Formula; Symmetry; Functional; Remark; Energy relative to the composition-weighted average of Ga₄PSb₃ and Al₄PSb₃ in their Amm2 forms [meV/atom]
orthorhombic Al₂Ga₂PSb₃; Amm2; r2SCAN0; doubtful: it includes the strain energy of another functional's geometry; -0.308